Formula  Space group  Case  Theory  Remark  Result
SnGeSi2O8  Pm, no. 6  +2% biaxial strain in the (010) plane  DFT (PBE)  -  total energy per atom referenced to zero strain 8.148 meV per atom; mean in-plane stress (negative in compression) 6.737 GPa
CdHgSSe  P3m1, no. 156  +1.6% uniaxial strain along [0001]  DFT (r2SCAN)  -  total energy per atom referenced to zero strain 1.305 meV per atom; uniaxial normal stress (compression negative) 1.020 GPa
α-GaN  -  +4.5% biaxial strain in the (0001) plane  DFT (r2SCAN)  -  total energy per atom referenced to zero strain 59.15 meV per atom; mean in-plane stress (negative in compression) 16.96 GPa
Pb2SSe  R-3m, no. 166  +1% biaxial strain in the (0001) plane  PW91  -  total energy per atom referenced to zero strain 1.244 meV per atom; mean in-plane stress (negative in compression) 0.725 GPa
Pt-In-Sn compound PtInSn  F-43m, no. 216  +3.6% uniaxial strain along [001]  PET-MAD-S 1.6 (machine-learned potential)  -  total energy per atom referenced to zero strain 5.837 meV per atom; uniaxial normal stress (compression negative) 2.378 GPa
manganese zinc oxide MnZnO2  Pmc21, no. 26  -2% biaxial strain in the (001) plane  rigid-ion Morse (force field)  -  total energy per atom referenced to zero strain 4.156 meV per atom; mean in-plane stress (negative in compression) -2.763 GPa
Cu-Al compound Cu15Al4  P4/mmm, no. 123  +4.5% biaxial strain in the (001) plane  PET-OMat-S (machine-learned potential)  -  total energy per atom referenced to zero strain 9.245 meV per atom; mean in-plane stress (negative in compression) 2.036 GPa
Cd3HgTe4  Cm  -1.5% biaxial strain in the (010) plane, other dimensions held  Stillinger-Weber (force field)  -  total energy per atom referenced to zero strain 4.828 meV per atom; mean in-plane stress (negative in compression) -1.554 GPa
Ga3PAs2  P3m1  +3.38% shear strain between [1-100] and [0001]  PET-OMat-S (machine-learned potential)  -  total energy per atom referenced to zero strain 2.962 meV per atom; shearing stress 1.256 GPa
barium zirconium titanium oxide Ba2ZrTiO6  P4/mmm, no. 123  -3% biaxial strain in the (110) plane  rigid-ion Morse (force field)  -  total energy per atom referenced to zero strain 25.93 meV per atom; mean in-plane stress (negative in compression) -10.73 GPa
VTiCN  P4/mmm, no. 123  -1% uniaxial strain along [001]  DFT (LDA)  doubtful  total energy per atom referenced to zero strain 1.920 meV per atom
magnesium zinc oxide Mg5ZnO6  C2/m, no. 12  +2% biaxial strain in the (001) plane, other dimensions held  rigid-ion Morse (force field)  -  total energy per atom referenced to zero strain 9.206 meV per atom; mean in-plane stress (negative in compression) 7.425 GPa
cadmium zinc oxide CdZnO2  Cm, no. 8  +1% biaxial strain in the (001) plane  DFT (PBEsol)  -  total energy per atom referenced to zero strain 0.566 meV per atom; mean in-plane stress (negative in compression) 0.700 GPa
As2Te3  C2/m, no. 12  +1.6% uniaxial strain along [100]  PBEsol+D3  -  total energy per atom referenced to zero strain 1.164 meV per atom; uniaxial normal stress (compression negative) 0.798 GPa
wurtzite MgTe  -  +0.75% biaxial strain in the (0001) plane  MACE-MPA-0+D3(BJ) (machine-learned potential)  -  total energy per atom referenced to zero strain 0.812 meV per atom; mean in-plane stress (negative in compression) 0.518 GPa
CdI2-type HfSe2  -  -1.5% biaxial strain in the (0001) plane  PBE+D3(BJ)  -  total energy per atom referenced to zero strain 5.623 meV per atom; mean in-plane stress (negative in compression) -2.256 GPa
NaHS  P21/m  +3.6% shear strain between [001] and [010]  DFT (LDA)  -  total energy per atom referenced to zero strain 0.594 meV per atom; shearing stress 0.340 GPa
Pb4S2SeTe  Cmmm, no. 65  +2% uniaxial strain along [010]  DFT (PBE)  -  total energy per atom referenced to zero strain 3.979 meV per atom; uniaxial normal stress (compression negative) 2.014 GPa
SnGeO4  Cmmm  +2% biaxial strain in the (001) plane, other dimensions held  DFT (PBE)  -  total energy per atom referenced to zero strain 9.196 meV per atom; mean in-plane stress (negative in compression) 6.664 GPa
Hf4Se7Te  Pm, no. 6  +3% biaxial strain in the (001) plane, other dimensions held  PBE+D3(BJ)  -  total energy per atom referenced to zero strain 16.04 meV per atom; mean in-plane stress (negative in compression) 3.292 GPa
lanthanum lutetium aluminum oxide LaLuAl2O6  I-42m, no. 121  +1% biaxial strain in the (001) plane  DFT (PBE)  -  total energy per atom referenced to zero strain 1.938 meV per atom; mean in-plane stress (negative in compression) 2.851 GPa
NaFeSn2O6  C2/c  -0.8% biaxial strain in the (001) plane  MACE-MPA-0 (machine-learned potential)  not the ground state  total energy per atom referenced to zero strain 0.531 meV per atom; mean in-plane stress (negative in compression) -0.738 GPa
HfGe3O8  Cmmm  -2.4% biaxial strain in the (001) plane  DFT (r2SCAN)  -  total energy per atom referenced to zero strain 16.36 meV per atom; mean in-plane stress (negative in compression) -10.81 GPa
indium gallium nitride InGaN2  P3m1, no. 156  +3% biaxial strain in the (11-20) plane  DFT (PBEsol)  -  total energy per atom referenced to zero strain 21.27 meV per atom; mean in-plane stress (negative in compression) 8.486 GPa